Calculated properties

At the HSE06 on r²SCAN+rVV10 geometries level, polar orthorhombic (Pca21) Hf0.5Zr0.5O2 with Ba on 3.12% of the cation sites and compensating vacancies on 1.56% of the O sites (clamped to the polar phase's (001) plane at -2% biaxial strain, in its own lowest orientation, one quasi-random Zr16Hf15BaO63 cell) (remark: not checked against measurements) shows a theoretical VBM–CBM gap (counting any defect levels) of 5.45 eV.
According to r²SCAN ΔSCF on r²SCAN+rVV10 geometries, a surface O atom (bonded to H and 3 La; donating an H bond to O; 0.8 Å below the adsorbate-free surface's top heavy atom) beside reacted HCOOH (split into CHO2 (on La) and H (on O)) on hydroxylated hexagonal La2O3(0001), with 10.0 OH per nm² (coverage 0.83 per nm²) (remark: its lab check passed, but had no case like this; one of several forms of this termination; the surface is metastable, as it has a lower form; other products may be lower; a little less sure, as it converged slowly) has an O 1s BE (vs. E_vac of the adsorbate-free surface, one-point calibration to experiment) of 533.83 eV.
At the rev-vdW-DF2 level, RuF5* → RuF4* + F* on Ru(0001) already carrying 9.8 × 10¹⁴ O adatoms/cm² (1.02 nm² cell) (remark: this method missed its lab check on clean surfaces' barriers; it binds differently on the clean surface) shows a TS energy shift, covered minus clean surface, gas-referenced of 2.89 eV.
According to r²SCAN+rVV10, a surface In atom (bonded to 3 P, and to O of the adsorbate; 0.4 Å below the adsorbate-free surface's top heavy atom) beside intact adsorbed hexafluoroacetylacetone (enol) on clean InP(110) (coverage 0.68 per nm²) has a length of the shortest indium–phosphorus bond of 2.53 Å, a largest bond length d(In–P) of 2.59 Å and a surface–adsorbate In–O bond length of 2.15 Å.
At the optB88-vdW//rev-vdW-DF2 level, MoCl5* + Al* → MoCl4* + AlCl* on Mo(321) (5.4 Al/nm² precoverage) (1.11 nm² cell) (remark: the same calculation in rev-vdW-DF2 missed its lab check on clean surfaces' barriers; it may split as it lands) shows an E_act vs. separately adsorbed reactants of 0.16 eV.
At the HSE06 level, tetragonal HfO2 (P42/nmc) whose cation sites are 3.12% Al and 3.12% Y and whose O sites are 1.56% vacant for charge compensation (stress-free, one quasi-random Hf30AlYO63 cell) (remark: not checked against measurements; the tetragonal cell is distorted, and is tetragonal only on average) shows a shortest pseudocubic lattice parameter of 5.080 Å, an intermediate axis length of the pseudocubic unit cell of 5.087 Å and a largest pseudocubic lattice parameter of 5.200 Å.
According to PBEsol ΔSCF on r²SCAN geometries, the B_Mg–V_O complex in MgO (charge +1, atom: O with 1 B at 1.43 Å and 4 Mg at 2.15 to 2.25 Å, 1.4 Å from the defect) (remark: such values missed their lab check) has an O 1s binding energy shift with respect to the pristine bulk of 1.87 eV.
At the optB88-vdW//rev-vdW-DF2 level, the NiCl–Cl bond-breaking step NiCl2* → NiCl* + Cl* on Ni-terminated δ-Ni2Si(100) (b < a < c) with 11.5 H nm⁻² preadsorbed (1.05 nm² cell) (remark: this method puts whole depositions too far uphill; the layer rearranges into a higher form than its reference, and a lower one may exist) shows a ΔrE for separately adsorbed species of -0.57 eV.
According to HSE06 on r²SCAN geometries, an O atom (bonded to 2 Ga and 1 Zn; 2.77 Å from the defect) at interstitial H (charge -1; as H on metal; nearest metals Zn at 1.7 Å, Ga at 1.7 Å, Zn at 2.5 Å, Ga at 2.9 Å and Ga at 3.1 Å) in amorphous ternary oxide containing gallium and zinc in a mole ratio of 5 to 1 (remark: such values missed their lab check; a learned potential made the glass; usually not the lowest form at this charge) has a ¹⁷O quadrupole coupling C_Q (eQV_zz/h) of 5.27 MHz.
At the HSE06 + transition-state theory with a kT/h prefactor level, a threefold-coordinated Si atom with one dangling bond and three C neighbours, near the interface between Al2O3 and 4H-SiC(0001) (0.9 Å into the 4H-SiC from interface 1, the Si face, (0001), of 4H-SiC against Al2O3, total charge 0, reaction: Si-H → bare Si + H on a nearby anion) (remark: one path at one site in one model; this method missed its lab check) shows a common logarithm of the forward rate coefficient in s⁻¹, with zero-point correction, at 125 °C of -15.7 and a common logarithm of the forward rate coefficient in s⁻¹, with zero-point correction, at 400 °C of -3.8.
According to HSE06+D3(BJ), the oxygen-vacancy–fluorine complex near the interface of amorphous-Al2O3-capped monolayer MoS2 (1.5 Å into the amorphous Al2O3 from interface 1) (remark: one site in one model; includes a wider rearrangement of the stack; a lower structure may be missing; not checked against measurements) has a binding energy (positive if bound) relative to interstitial F 5.2 Å into the amorphous Al2O3 (Fermi level at the VBM of monolayer MoS2) of 1.13 eV, a binding energy (positive if bound) relative to interstitial F 5.2 Å into the amorphous Al2O3 (Fermi level at mid-gap of monolayer MoS2) of 1.13 eV and a binding energy (positive if bound) relative to interstitial F 5.2 Å into the amorphous Al2O3 (Fermi level at the CBM of monolayer MoS2) of 1.13 eV.
At the rev-vdW-DF2 level, the transition state for diffusion of S into the Si-terminated PtSi(011) surface (axes b < a < c, 1.3 S atoms/nm², between its most stable site on the surface and that up to 2.37 Å deep) (remark: the saddle leads to a state with a displaced host atom) shows a z(S) − z(top atoms of clean surface) of -1.41 Å, a shortest S–Si distance of 2.14 Å, a shortest S–Pt distance of 2.31 Å and a Bader charge on S of -0.70 e.
According to DD-PBE0 on HSE06 geometries, the C_O–Sc_Hf complex in monoclinic HfO2 in P2_1/c (charge +2, spin 1/2, on the O site with 3 Hf at a mean 2.08 Å, about C1 symmetry, nucleus: O with 4 Hf at 2.11 to 2.29 Å, 2.54 Å from the atom with the most spin) has a ¹⁷O isotropic hyperfine coupling constant of -10.7 MHz, an electron–nuclear dipolar coupling constant T for ¹⁷O (A∥ = A_iso + 2T) of -2.89 MHz, an electric quadrupole interaction constant eQV_zz/h of O-17 of -1.04 MHz and a net spin within the atom's Voronoi cell of 0.022 electrons.
According to LAK ΔSCF on r²SCAN geometries, an O atom (of a hydroxyl; neighbours In at 2.18 Å (which has 6 O), In at 2.19 Å (5 O), In at 2.32 Å (6 O); H at 0.983 Å; 0.98 Å from the defect) at interstitial H (charge +1; as a hydroxyl; nearest metals Zn at 2.3 Å, In at 2.4 Å, In at 2.4 Å, In at 2.6 Å and In at 3.7 Å) in amorphous ternary oxide containing indium and zinc in a mole ratio of 5 to 1 (remark: a learned potential made the glass; without the cell's charged background, about 0.2 eV higher per unit of positive charge) has a core-electron binding energy shift ΔCEBE of O 1s from the O mean in the defect-free film of 1.73 eV.
At the HSE06 level, Ti_i in zinc blende ZnS (remark: a lower state may be missing; this method missed its lab check on levels) shows a full width at half maximum of the emission band at 300 K for hole capture at charge +1 of 0.32 eV.
At the HSE06-D3(BJ)//r²SCAN+rVV10 level, the reaction Sc* + PMe3(g) → Sc(PMe3)* at a top Sc atom (originally bonded to 6 F) on ScF3(100) at its sixfold site (1.62 nm² cell) (remark: not checked against measurements; a state may be metastable) shows a reaction energy of the ligand uptake step of -1.32 eV.
According to r²SCAN+rVV10, the reaction Si-Si + HCl → Si-Cl + H-Si of one molecule with one Si-Si bond in a-Si:H with 10 at.% H (H12Si108 model) (at one 2.33 Å bond picked for a low transition state, with the attacked Si bonded to 4 Si, and the leaving Si to 4 Si at angles of 89°, 111° and 134° to the bond, at the transition state) (remark: a learned potential made the glass; other bonds change too) has a Bader charge on Si at the site of attack of 0.28 e, a Bader charge on the leaving Si atom of 0.28 e, a q_Bader(Cl of the molecule) of -0.64 e and an AIM charge on the hydrogen atom being transferred of -0.60 e.
At the r²SCAN + transition-state theory level, amorphous SnO2 containing an H_i defect (mean over samples) (remark: a learned potential made the glass; the activation energy is too high, to judge by measurements on In-Ga-Zn oxides) shows a log₁₀(D / cm² s⁻¹) at 100 °C for EF = E_CBM, including trapping at q = -1 of -18.1, a log₁₀(D / cm² s⁻¹) at 200 °C for EF = E_CBM, including trapping at q = -1 of -14.6, a log₁₀(D / cm² s⁻¹) at 300 °C for EF = E_CBM, including trapping at q = -1 of -12.4 and a log₁₀(D / cm² s⁻¹) at 400 °C for EF = E_CBM, including trapping at q = -1 of -10.8.
At the r²SCAN+rVV10 level, La,Nb co-doped antipolar orthorhombic Pbca ZrO2 with 6.25% La and 6.25% Nb on the cation sites (clamped to the polar phase's (001) plane at +2% biaxial strain, in its own lowest orientation, one quasi-random Zr28La2Nb2O64 cell) (remark: not checked against measurements) shows a shortest pseudocubic lattice parameter of 4.981 Å, an intermediate axis length of the pseudocubic unit cell of 5.199 Å and a largest pseudocubic lattice parameter of 5.399 Å.
At the harmonic transition-state theory on rev-vdW-DF2 level, CH3N(C)CHCNC* dissociation into CH3N(C)CHC* and CN* on Co(0001) (remark: this method missed its lab check on barriers) shows a log10(kf/s⁻¹) at 200 °C of 8.5, a log10(kf/s⁻¹) at 300 °C of 9.3, a log10(kf/s⁻¹) at 400 °C of 9.9 and a lg(k_rev/s⁻¹) at 300 °C, site-normalised, unit coverages of 4.8.
According to r²SCAN+rVV10, polar orthorhombic (Pca21) ZrO2 with Y on 6.25% of the cation sites and H on 3.12% of the anion sites (stress-free, one quasi-random Zr30Y2O62H2 cell) has a cell volume divided by the number of cation sites of 34.16 Å3 and an average anion off-centering along the polar direction, relative to the fluorite sites of 0.278 Å.
According to r²SCAN ΔSCF on r²SCAN+rVV10 geometries, a Ta atom (bonded to 5 Cl, and to Ge of the surface) of intact adsorbed TaCl5 on bare Ge(100), with buckled dimers (p(2×2)) (coverage 0.78 per nm²) (remark: not checked against measurements; less sure, as electrons probably drifted into a level that the hole pulls down; less sure for a transition metal in a compound) has a Ta 4f7/2 binding energy shift relative to Ta bonded to 5 Cl in gas-phase TaCl5 of -3.22 eV and a Ta 4f7/2 core-level shift minus its initial-state part, relative to Ta bonded to 5 Cl in gas-phase TaCl5 of -2.62 eV.
At the optB88-vdW on rev-vdW-DF2 geometries level, an ordered monolayer of the carboxylic acid C5H10O2 (R-COOH → RCOO* + ½ H2, R = butyl) on bare CoSi2(111), ending in a Si-Co-Si trilayer (5.47 molecules per nm², 2 per cell) (remark: not checked against measurements; includes a rearrangement of the surface) shows a SAM formation energy per molecule vs the unfunctionalized surface and gas-phase precursor (negative if exothermic) of -1.11 eV.
At the r²SCAN on r²SCAN+rVV10 geometries level, Ca in place of Zn at the 180° domain wall on (21-30) in wurtzite ZnO (an IDB* with a kink every 2½ cells, whose step moves those kinks, charge 0, one defect per 89 Å² of wall) (remark: not checked against measurements) shows a migration barrier for the domain-wall step through the defect, easier direction of 0.367 eV, an energy barrier for the domain wall to step through the defect in the harder direction of 0.373 eV, an Ea for domain-wall motion past the defect (overall, easy direction) of 0.601 eV, an Ea for domain-wall motion past the defect (overall, hard direction) of 0.644 eV and a ΔE‡ for motion of the undefected domain wall, same area of wall of 0.486 eV.
According to r2SCAN, interstitial boron at the coincidence interface of MoSi2(110) (tetragonal) with Ru(0001) (one solute atom per 1.24 nm², matched at 7:19 surface cells, rotated by 4.2°, Ru strained by 1.6% and 1.3%) (remark: this method missed its lab check; an idealized interface, with no sites tried inside the Ru; the conductor would break within itself first) has an effect of solute on work of separation, per solute atom, Rice-Wang (positive = cohesion-enhancing, negative = embrittling), Ru-side fracture surface carrying the solute of -0.58 eV and an areal change in interface separation energy caused by the solute, solute left on the Ru surface of -0.08 J/m2.
At the HSE06 level, the Si_Ga–V_In complex in monoclinic InGaZnO4 in P2/m (with its cations ordered, on the In site with 6 O neighbours at a mean 2.19 Å, net spin 2 μB at charge +2 and 1 μB at charge +1) (remark: the same atoms are lower as another defect; such values missed their lab check) shows an effective phonon energy at charge +2, +2/+1 configuration coordinate of 27 meV, a Franck–Condon relaxation energy in charge state +1 after a vertical transition from charge state +2 of 1.22 eV, a Huang–Rhys factor in charge state +1, starting from the geometry of charge state +2 of 34, an effective phonon energy at charge +1, +2/+1 configuration coordinate of 32 meV and a photoluminescence linewidth at 0 K for recombination of a conduction-band electron with the defect in charge state +2 of 0.51 eV.
At the r²SCAN+rVV10 level, zinc blende Zn0.67Mg0.33O with Sc on 12.5% of the cation sites and compensating vacancies on 6.25% of the cation sites (stress-free, one quasi-random Zn23Mg16Sc6O48 cell) (remark: not checked against measurements) shows an energy relative to the wurtzite-type (B4) structure of 17.9 meV per formula unit.
At the DD-r²SCAN level, Ge_Y in cubic Y2O3 (on the Y site with 6 O neighbours at a mean 2.28 Å, net spin 0 μB at charge -1 and 1 μB at charge -2, in a metastable form at charge -1) (remark: one vibration describes it poorly; the carrier changes its orbital on the way; the host also self-traps holes; such barriers missed their lab check, and real ones can be far lower) shows a non-radiative hole-capture barrier by Marcus theory, starting from charge state -2 of 2.43 eV.
According to HSE06 ΔSCF on r²SCAN geometries, a Zn atom (neighbours O at 1.92, 1.93 and 2.06 Å; H at 1.65 Å; nearest metal Zn at 2.92 Å; 1.65 Å from the defect) at interstitial H (charge -1; as H on metal; nearest metals Zn at 1.6 Å, Ga at 1.8 Å, Ga at 2.6 Å, Ga at 3.2 Å and In at 3.2 Å) in a-InGaZnO (In:Ga:Zn = 1:2:1) (remark: not checked against measurements; a learned potential made the glass; usually not the lowest form at this charge; includes a lasting rearrangement of the glass; without the cell's charged background, about 0.2 eV higher per unit of positive charge) has a core-electron binding energy shift ΔCEBE of Zn 2p from the Zn mean in the defect-free film of -0.33 eV.
According to DD-PBE0 on HSE06 geometries, Cu_Ge in rutile GeO2 (charge 0, spin 3/2, about Cs symmetry, nucleus: O with 2 Ge at 1.84 to 1.86 Å and 1 Cu at 1.90 Å, 1.9 Å from the atom with the most spin) has a ¹⁷O isotropic hyperfine coupling constant of -23.7 MHz, an electron–nuclear dipolar coupling constant T for ¹⁷O (A∥ = A_iso + 2T) of -10.4 MHz, an electric quadrupole interaction constant eQV_zz/h of O-17 of 8.66 MHz and a net spin within the atom's Voronoi cell of 0.173 electrons.
According to r2SCAN, an O atom (neighbours Zn at 1.97 Å (which has 4 O), Zn at 2.01 Å (4 O), In at 2.09 Å (5 O), In at 2.24 Å (5 O); 2.53 Å from the defect) at an O vacancy with one H 2.4 Å away (charge -1; as H on metal; the missing O was bonded to 2 In and 2 Zn; the metals nearest to the vacant site are In at 1.8 Å, Zn at 2.2 Å, In at 2.4 Å, Zn at 2.4 Å and Zn at 3.5 Å) in amorphous In-Zn oxide (In:Zn = 1:2) (remark: such values missed their lab check; a learned potential made the glass; it may ionize in a larger cell; metals trap two of the electrons, and in HSE06 such forms are almost never as stable as charge +1) has a ¹⁷O quadrupole coupling C_Q (eQV_zz/h) of 1.39 MHz and an EFG asymmetry parameter η of 0.12.
According to TASK, a Si vacancy near the interface of HfO2/SiO2 on Si(110) (0.6 Å into the Si from interface 4, the lower (110) face of Si against SiO2, at a site bonded to 1 O + 3 Si) (remark: one site in one model; one charge is only metastable; the defect moves or rebonds away from this site; includes a wider rearrangement of the stack; the same calculation in HSE06 missed its lab check) has a thermodynamic transition level ε(0/-1) relative to the Si valence band maximum of 1.21 eV.